DFT results

A surface N atom (bonded to 2 Si, and to Ga of the adsorbate; 1.4 Å below the adsorbate-free surface's top heavy atom) beside the adsorbed product of the step N-GaEt2* + NH3 → N-GaEt(NH2)* + C2H6 (earlier: GaEt3 binds at N-H and loses Et as C2H6) on Si3N4(0001) (β phase, NH2: 6.0 nm⁻², NH: 6.0 nm⁻²) (surface coverage 0.67 nm⁻²) was studied in r2SCAN+rVV10 (remark: the product may have lower forms), where its shortest bond length N-Si equals 1.71 Å, its longest bond length N-Si equals 1.72 Å and its bond length N-Ga (to the adsorbate) equals 1.94 Å. Within r2SCAN-D4//PBE0-D3(BJ), the gas-phase reaction P(OiPr)3 + H2O → P(OH)(OiPr)2 + iPrOH (remark: not checked against measurements; the barrier from the reactants' complex may be much higher) is found to have an activation enthalpy at 298 K (one step, from separated reactants) of 147.6 kJ/mol.